Calculated properties

Formula & System & Theory & Remark & ¹⁷O quadrupolar coupling constant C_Q [MHz] \\
\hline
amorphous InGaZnO₄ & O atom (bonded to 2 In and 1 Ga; 2.67 Å from the defect) at interstitial H (charge -1; as a hydroxyl; nearest metals Zn at 2.6 Å, Zn at 2.7 Å, In at 2.7 Å, Ga at 3.1 Å and Ga at 3.3 Å) & LAK on r²SCAN geometries & such values missed their lab check; a learned potential made the glass; metals trap two of the electrons, and in HSE06 such forms are almost never as stable as charge +1; includes a lasting rearrangement of the glass & 4.94 \\